| crystal | space group | system | theory | result |
|---|---|---|---|---|
| Cs3SCl | Pnma, orthorhombic | - | Boltzmann equation in r2SCAN | average phonon linewidth-to-frequency ratio at 300 K from the Boltzmann transport equation with r2SCAN 9.06 % |
| TlAgSe | Pnma, orthorhombic | - | Boltzmann equation in r2SCAN+rVV10 | average phonon linewidth-to-frequency ratio at 300 K from the Boltzmann transport equation with r2SCAN 14.42 % |
| Pb2WO5 | C2/m, monoclinic | - | Boltzmann equation in r2SCAN | average phonon linewidth-to-frequency ratio at 300 K from the Boltzmann transport equation with r2SCAN 20.49 % |
| SrAs2P | P-1 | temperature: 300 | Boltzmann equation in r2SCAN | average phonon linewidth-to-frequency ratio at 300 K from the Boltzmann transport equation with r2SCAN 1.84 %; off-diagonal fraction κ_OD/κ_L at 300 K (BTE, r2SCAN) 2.78 % |
| Cs2Sr(CO3)2 | R-3m, rhombohedral | - | Boltzmann equation in r2SCAN | average phonon linewidth-to-frequency ratio at 300 K from the Boltzmann transport equation with r2SCAN 14.80 % |
| In2ZrSe3 | P2_1/m, monoclinic | - | Boltzmann equation in r2SCAN+rVV10 | average phonon linewidth-to-frequency ratio at 300 K from the Boltzmann transport equation with r2SCAN 9.21 % |
| Cu2AlS3 | Cc, monoclinic | - | Boltzmann equation in r2SCAN | average phonon linewidth-to-frequency ratio at 300 K from the Boltzmann transport equation with r2SCAN 2.15 % |
| SrAgTeF | P4/nmm, tetragonal | - | Boltzmann equation in r2SCAN | average phonon linewidth-to-frequency ratio at 300 K from the Boltzmann transport equation with r2SCAN 9.57 % |
| Cu4FeGe2S7 | C2, monoclinic | - | Boltzmann equation in r2SCAN | average phonon linewidth-to-frequency ratio at 300 K from the Boltzmann transport equation with r2SCAN 2.88 % |
| tetragonal ruthenium sesquisilicide | - | - | Boltzmann equation in r2SCAN | average phonon linewidth-to-frequency ratio at 300 K from the Boltzmann transport equation with r2SCAN 18.97 % |
| SrSn3S4 | Pm, monoclinic | - | Boltzmann equation in r2SCAN+rVV10 | average phonon linewidth-to-frequency ratio at 300 K from the Boltzmann transport equation with r2SCAN 8.61 % |
| MoZn3 | Pm-3m | temperature: 300 | Boltzmann equation in r2SCAN | average phonon linewidth-to-frequency ratio at 300 K from the Boltzmann transport equation with r2SCAN 0.50 %; off-diagonal fraction κ_OD/κ_L at 300 K (BTE, r2SCAN) 1.00 % |